{"compound": "Ru(acac)3 → Ru(CH3C(O)CHC(CH2)O)(acac)2 + H (reactant and products adsorbed on Ru(0001))", "system": "acac: acetylacetonate", "method": "harmonic transition-state theory on optB88-vdW//rev-vdW-DF2", "remark": "the same calculation in rev-vdW-DF2 missed its lab check on barriers; an adsorbed state has a lower form, perhaps behind a barrier", "log10 of the forward rate constant in s⁻¹ (200 °C)": 11.9, "log10 of the forward rate constant in s⁻¹ (300 °C)": 12.0, "log10 of the forward rate constant in s⁻¹ (400 °C)": 12.1}
{"compound": "Be-doped rock-salt MgO (1 Be replacing Mg in 16 formula units)", "system": "biaxially strained (001) film, ε = +1%, Cm structure, pseudocubic axes apc ≤ bpc", "method": "LDA", "remark": "the same calculation in r2SCAN+rVV10 missed its lab check; r2SCAN+rVV10 missed a lab check of how strain shifts anatase's soft mode", "soft-mode frequency along a [cm-1]": 381, "soft-mode frequency along b [cm-1]": 381, "soft-mode frequency along c [cm-1]": 406, "soft-mode share of the ionic permittivity along a": 0.16, "soft-mode share of the ionic permittivity along b": 0.16, "soft-mode share of the ionic permittivity along c": 0.21}
{"compound": "gas-phase dissociative ionization e⁻ + AlMe2(NCO) → AlMe2 + NCO⁺ + 2 e⁻", "method": "PBE0-D3(BJ)//ωB97X-D3(BJ)", "remark": "not checked against measurements", "thermochemical threshold energy at 0 K [eV]": 17.04}
{"compound": "electron-impact cracking of BF2I gas to BFI⁺ + F + 2e⁻", "method": "r2SCAN-D4//ωB97X-D3(BJ)", "remark": "not checked against measurements", "thermochemical threshold energy at 0 K [eV]": 14.50}
{"compound": "α-cristobalite SiO2(101) with 4.9 single silanols per nm²", "system": "C atom (in C9H17HfN2O3; bonded to H and 2 C; C-C 1.34 to 1.48 Å) of the adsorbed product of the step O-Hf(C5H5)(NMe2)2* + O3 → O-Hf(NMe2)2(C5H5O3)* (earlier: HfCp(NMe2)3 binds at O-H and loses NMe2 as HNMe2), coverage 0.61 per nm²", "method": "PBEsol ΔSCF on r2SCAN+rVV10 geometries", "remark": "not checked against measurements; the product may have lower forms", "core-level C 1s binding-energy shift (relative to C bonded to H, 2 C and Hf in gaseous HfCp(NMe2)3) [eV]": 0.10}
{"compound": "clean NiSi(010) slab (Miller indices referred to the Pnma cell with b shortest)", "system": "C atom (in C2H5; bonded to 3 H and C) of reacted AlEt3 (split into C4H10Al (on Ni) and C2H5 (on Si)), at a coverage of 0.89/nm²", "method": "PBEsol ΔSCF on r2SCAN+rVV10 geometries", "remark": "its lab check passed, but had no case like this; the thin slab distorts; the surface is metastable, as it has a lower form; other products may be lower", "core-level C 1s binding energy (from the Fermi level, calibrated to one measured line) [eV]": 284.40}
{"compound": "alpha-gallium sesquioxide", "system": "tin substitutional on gallium (SnGa)", "method": "DD-RSH-CAM + a hydrogenic model with r2SCAN's band mass", "remark": "the host's gap may be too wide; this method missed its lab check", "transition level above valence band (+1/0) [eV]": 5.89, "transition level below conduction band (+1/0) [eV]": 0.02, "measured": "Ga2O3 (β, C2/m): defect level below the conduction band 10 meV (for Sn, donor, activation energy)"}
{"compound": "alpha-gallium mononitride", "system": "complex formed by a gallium vacancy and a germanium substitutional on gallium (VGa–GeGa), charge +1, spin 3/2, about C1 symmetry, nucleus: Ga with 4 N at 1.93 to 1.94 Å, 3.89 Å from the atom with the most spin, mean of 3 alike", "method": "DD-PBE0 on HSE06 geometries", "remark": "the ground state is unsure", "quadrupole coupling eQVzz/h of ⁶⁹Ga [MHz]": 11.1, "net spin on the atom (in its Voronoi cell) [electrons]": -0.004}
{"compound": "anatase TiO2 co-doped with 1 Mg substituting for Ti and 2 interstitial H per 8 formula units", "system": "space group P1, fully optimized lattice, most stable atomic arrangement found, axes referred to ideal anatase with a ≤ b", "method": "PBEsol on r2SCAN+rVV10 geometries", "remark": "not checked against measurements", "mean Born effective charge of Ti along a [e]": 6.30, "mean Born effective charge of Ti along b [e]": 6.29, "mean Born effective charge of Ti along c [e]": 5.12, "mean Born effective charge of Mg along a [e]": 2.21, "mean Born effective charge of Mg along b [e]": 2.19, "mean Born effective charge of Mg along c [e]": 2.53}
{"compound": "F- and NH-containing amorphous Si3N4 after atomic rearrangement", "system": "recoil ejection of SiF from the surface, surface-normal impulse toward the vacuum on all of SiF, linked to the slab by 3 Si–N bonds, its Si located 1.49 Å below the uppermost atom, 1.16 nm² cell at 0 K", "method": "r²SCAN", "remark": "not checked against measurements; a learned potential made the glass", "frozen-atom removal energy (to take neutral SiF far away with every atom frozen) [eV]": 12.24}
{"compound": "fluorinated m-HfO2(-111) with 18.3 F/nm²", "system": "ligand transfer F* + Zn(CH3)2 → CH3* + ZnF(CH3), which hands CH3 to a top Hf atom (originally bonded to 5 F and 3 O), cell area 1.31 nm²", "method": "ωB97M-V//r2SCAN+rVV10", "remark": "r2SCAN+rVV10 missed its lab check on barriers; a lower path may exist; the starting site has a lower form; the surface is metastable, as it has a lower form", "activation barrier (from the adsorbed state) [eV]": 0.78, "transition-state energy (relative to the separated reactants) [eV]": 0.31, "reverse barrier (from the adsorbed products) [eV]": 0.65, "overall barrier (largest rise from any state to a later one, desorption included) [eV]": 1.65}
{"compound": "Mo (110), bare", "system": "reaction [S]* + MoO2Cl2 → Cl* + [S]MoO2Cl* at a full inhibitor layer of hexanethiol (bound by HexSH → C6H13* + S* + ½ H2; 2.6 per nm²), supercell area of 1.54 nm²", "method": "r2SCAN+rVV10", "remark": "not checked against measurements", "reaction energy (from the separated reactants to the adsorbed products) [eV]": -2.20, "reaction energy (from the separated reactants to the separated products) [eV]": 3.78}
{"compound": "amorphous InGaZnO4", "system": "Ga atom (bonded to 4 O; 3.22 Å from the defect) at interstitial H (charge -1; as a hydroxyl; nearest metals Zn at 2.3 Å, Ga at 2.3 Å, In at 2.6 Å, Ga at 2.7 Å and Ga at 3.2 Å)", "method": "r²SCAN", "remark": "not checked against measurements; a learned potential made the glass; it may ionize in a larger cell; metals trap two of the electrons, and in HSE06 such forms are almost never as stable as charge +1; includes a lasting rearrangement of the glass; without the cell's charged background, about 0.2 eV higher per unit of positive charge; with the core hole its sign may differ", "initial-state Ga 1s binding-energy shift (relative to its element's mean in the defect-free film) [eV]": 0.29, "initial-state Ga 1s binding-energy shift (relative to the same atom without the defect) [eV]": -0.35}
{"compound": "hexagonal lanthanum sesquioxide", "space_group": "P-3m1, trigonal", "system": "oxygen vacancy (VO), at the O site with 6 La neighbors (average distance 2.73 Å), spin moment 1 μB in the +1 charge state and 0 μB in the 0 charge state", "method": "HISS", "mass-weighted displacement ΔQ between the charge states (+1/0) [amu^½ Å]": 2.09, "largest displacement of an atom between the charge states (+1/0) [Å]": 0.08}
{"compound": "cyclo[C(CH2CH3)(SiI3)CHCHCHCH](ads) → cyclo[C(CH2CH3)(SiI2)CHCHCHCH](ads) + I(ads) over Si-terminated CoSi2 (111)", "method": "rev-vdW-DF2", "remark": "this method missed its lab check", "activation barrier from the adsorbed reactant [eV]": 0.39, "energy of the transition state relative to the gas-phase reactant [eV]": -0.41}
{"compound": "gas-phase oxidative addition of CH3CH2I to Pt(CH3)2 to form Pt(C2H5)(CH3)2I", "method": "ωB97X-D3(BJ)", "activation entropy at 298 K and 1 bar (from separated reactants, singlet path) [J/(mol K)]": -184.3, "zero-point contribution to the activation enthalpy (from separated reactants, singlet path) [kJ/mol]": 2.1}
{"compound": "interstitial N at the Σ7 (321)[-111] symmetric tilt grain boundary in CsCl-type NiAl", "system": "1 solute atom per 0.92 nm²", "method": "RPBE", "remark": "not checked against measurements", "Rice-Wang change in the work of separation per solute atom (negative if embrittling) (solute at its most stable site on either fracture surface) [eV]": -0.69}
{"compound": "N on O's site in amorphous Ga-Zn oxide (Ga:Zn = 1:1)", "system": "at an O site originally bonded to Ga at 1.91 Å, Zn at 1.98 Å, Zn at 2.00 Å, Zn at 2.02 Å", "method": "HSE06", "remark": "a learned potential made the glass; not checked against measurements, and a related check on crystals missed; a single hole may be bound too weakly; one site in one model", "transition level below conduction band (+1/0) [eV]": 0.71, "transition level below conduction band (0/-1) [eV]": 1.06, "transition level above valence band (+1/0) [eV]": 1.84, "transition level above valence band (0/-1) [eV]": 1.49}
{"compound": "Ir3/Ag(111)", "system": "most favorable adsorption geometry found, cluster unreacted with the surface", "method": "r2SCAN+rVV10", "remark": "this method missed its lab check", "binding energy per atom against isolated adatoms (positive if bound) [eV]": 1.46, "energy to detach one atom as an isolated adatom [eV]": 2.31, "energy per atom relative to the bulk metal [eV]": 2.83, "binding energy per atom against free atoms (positive if bound) [eV]": 4.75}
{"compound": "gas-phase dissociative electron attachment e⁻ + In(CH2SiMe3)Cl2 → In(CH2SiMe3)Cl⁻ + Cl", "method": "PBE0-D3(BJ)//ωB97X-D3(BJ)", "remark": "not checked against measurements", "thermochemical threshold energy at 0 K [eV]": 1.68}
{"compound": "adsorbed AlH3 on Al/Co-terminated CoAl(110)", "method": "r2SCAN+rVV10//rev-vdW-DF2", "remark": "the same calculation in rev-vdW-DF2 missed its lab check on binding energies; the slab's lower magnetic state isn't used", "harmonic free energy of adsorption at 10 Pa (200 °C) [eV]": -3.00, "harmonic free energy of adsorption at 10 Pa (300 °C) [eV]": -2.77, "harmonic free energy of adsorption at 10 Pa (400 °C) [eV]": -2.54}
{"compound": "cubic aluminium (Al)", "space_group": "Fm-3m, cubic", "system": "Mg substituting for Al at an intrinsic stacking fault (ISF) on (111), relative to the bulk site", "method": "PBEsol on rescaled r2SCAN geometries (VASP)", "remark": "not checked against measurements", "site energy (1.2 Å from the fault's middle, in hexagonal stacking) [eV]": -0.022, "site energy (3.5 Å from the fault's middle, in cubic stacking) [eV]": -0.016}
{"compound": "decomposition of surface-bound HCOO to surface-bound CO2 and hydrogen adatom on Ni(111)", "method": "rev-vdW-DF2", "remark": "this method missed its lab check", "activation barrier from the adsorbed reactant [eV]": 0.99}
{"compound": "the reaction CH2CH* → CH2* + CH* on Si-terminated PtSi(011) (axes b < a < c)", "method": "harmonic transition-state theory on optB88-vdW//rev-vdW-DF2", "remark": "the same calculation in rev-vdW-DF2 missed its lab check on barriers; the surface itself rearranges", "log10 of the backward rate constant in s⁻¹ (300 °C, per site at unit coverages)": 6.2}